DFT results

We ran r²SCAN on TiRuIrIn (No. 216) and found that its mean Bader basin volume (Ti) is 9.2 Å³, its mean Bader basin volume (Ru) is 17.9 Å³, its mean Bader basin volume (Ir) is 21.0 Å³ and its mean Bader basin volume (In) is 13.9 Å³. We ran r²SCAN on Pb₄Hf₂Nb₂O₁₃ (No. 1) and found that its mean Bader basin volume (Pb) is 22.8 Å³, its mean Bader basin volume (Hf) is 9.9 Å³, its mean Bader basin volume (Nb) is 9.1 Å³ and its mean Bader basin volume (O) is 13.9 Å³. When ordered ScSe₀.₈S₀.₂ (No. 87) is calculated with r²SCAN, the mean Bader basin volume (Sc) is 11.4 Å³, the mean Bader basin volume (Se) is 29.1 Å³ and the mean Bader basin volume (S) is 25.5 Å³. When YPd4P2 (Pnma) is calculated with r²SCAN, the mean Bader basin volume (Y) is 14.8 Å³, the mean Bader basin volume (Pd) is 17.2 Å³ and the mean Bader basin volume (P) is 15.5 Å³. When NaCoIO₆ (No. 149) is calculated with r²SCAN, the mean Bader basin volume (Na) is 8.6 Å³, the mean Bader basin volume (Co) is 6.7 Å³, the mean Bader basin volume (I) is 8.8 Å³ and the mean Bader basin volume (O) is 14.3 Å³. We ran r²SCAN on ZrPd₄Zn₂In (No. 123) and found that its mean Bader basin volume (Zr) is 13.0 Å³, its mean Bader basin volume (Pd) is 18.6 Å³, its mean Bader basin volume (Zn) is 12.9 Å³ and its mean Bader basin volume (In) is 15.2 Å³. When ZrTi₂Ni₂Pd₂As₄ (No. 6) is calculated with r²SCAN, the mean Bader basin volume (Zr) is 13.3 Å³, the mean Bader basin volume (Ti) is 10.6 Å³, the mean Bader basin volume (Ni) is 12.4 Å³, the mean Bader basin volume (Pd) is 18.2 Å³ and the mean Bader basin volume (As) is 20.4 Å³. When PrIr₂B₂ (No. 70) is calculated with r²SCAN, the mean Bader basin volume (Pr) is 19.1 Å³, the mean Bader basin volume (Ir) is 19.7 Å³ and the mean Bader basin volume (B) is 8.6 Å³. When Au₂PdSn (No. 119) is calculated with r²SCAN, the mean Bader basin volume (Au) is 19.1 Å³, the mean Bader basin volume (Pd) is 16.6 Å³ and the mean Bader basin volume (Sn) is 16.5 Å³. When Zr₆CuBi₂ (No. 189) is calculated with r²SCAN, the mean Bader basin volume (Zr) is 19.1 Å³, the mean Bader basin volume (Cu) is 22.0 Å³ and the mean Bader basin volume (Bi) is 32.6 Å³. When BaCaSn₃ (No. 64) is calculated with r²SCAN, the mean Bader basin volume (Ba) is 30.9 Å³, the mean Bader basin volume (Ca) is 15.7 Å³ and the mean Bader basin volume (Sn) is 39.8 Å³. When Y2PCl2 (P-3m1) is calculated with r2SCAN+rVV10, the mean Bader basin volume (Y) is 15.2 Å³, the mean Bader basin volume (P) is 29.5 Å³ and the mean Bader basin volume (Cl) is 31.6 Å³. We ran r²SCAN on BaAg₂InGe (No. 44) and found that its mean Bader basin volume (Ba) is 27.1 Å³, its mean Bader basin volume (Ag) is 24.1 Å³, its mean Bader basin volume (In) is 24.2 Å³ and its mean Bader basin volume (Ge) is 25.1 Å³. When Li₃NpTi₂Se₆ (No. 12) is calculated with r²SCAN, the mean Bader basin volume (Li) is 3.9 Å³, the mean Bader basin volume (Np) is 20.8 Å³, the mean Bader basin volume (Ti) is 11.0 Å³ and the mean Bader basin volume (Se) is 32.8 Å³. We ran r²SCAN on MgNbRuIr (F-43m) and found that its mean Bader basin volume (Mg) is 4.8 Å³, its mean Bader basin volume (Nb) is 12.6 Å³, its mean Bader basin volume (Ru) is 19.8 Å³ and its mean Bader basin volume (Ir) is 23.7 Å³. We ran r2SCAN+rVV10 on CsRbPdS2 (Imm2) and found that its mean Bader basin volume (Cs) is 33.2 Å³, its mean Bader basin volume (Rb) is 27.1 Å³, its mean Bader basin volume (Pd) is 20.9 Å³ and its mean Bader basin volume (S) is 27.7 Å³.